- Ga₃InSSe₃ (#156), (0001) in-plane biaxial strain of +2.4%: PBE+D3(BJ) strain perpendicular to the (0001) plane -1.362 %
- NbO₆Sr₂Ti (#123), -3% biaxial strain parallel to (001), zero out-of-plane strain: RPBE computed band gap 0.0 eV
- GeSi4C5 (Cm): GFN1-xTB (tight binding) lowest optical-branch frequency at the BZ center (negative for an imaginary mode) 184.4 cm^-1
- GeHfO₈SiTi (#119), at a pressure of 20 GPa: PBEsol a 6.268 angstrom, lattice constant c 6.067 angstrom, density 6.340 g/cm^3, average nearest-neighbour interatomic distance 1.736 angstrom, shortest Ti nearest-neighbour distance 1.747 angstrom, maximum distance from Ti to its first-shell neighbors 1.747 angstrom
- ferroelectric orthorhombic O₂Zr, (100) in-plane biaxial strain of +1%: PBE (remark: without LO-TO splitting) maximum zone-center phonon frequency (no LO-TO splitting) 685 cm^-1; vs measured: unstrained O2Zr (monoclinic, P21/c): highest zone-centre phonon = 757 cm⁻¹ (highest Raman-active mode, Raman spectroscopy)
- CoFe₄Pt₃ (#139), (001) in-plane biaxial strain of -1.2%: PBE strain perpendicular to the (001) plane 1.377 %
- lonsdaleite Si: PBE lowest optical-branch frequency at the BZ center (negative for an imaginary mode) 102.0 cm^-1
- GeNiPdSi (#6), (100) in-plane biaxial strain of -2%: PBE computed band gap 0.0 eV